r2SCAN+rVV10 predicts that (cyclopentadienyl)tris(dimethylamido)hafnium adsorbed on a full inhibitor layer of iodoethane (bound by EtI → C2H4* + I* + ½ H2; 2.7 per nm²), less one molecule per cell, on clean tungsten (110) surface (simulation cell cross-section 1.48 nm²) (remark: the inhibitors move aside, over an unknown barrier; the reference layer relaxed to a lower form) has a d(C_ads–W_surf), shortest of 2.29 angstrom, a height of the precursor's Hf relative to the undisturbed layer's topmost non-H atom of 2.5 angstrom and an adsorbate net charge from Bader analysis of -0.53 e.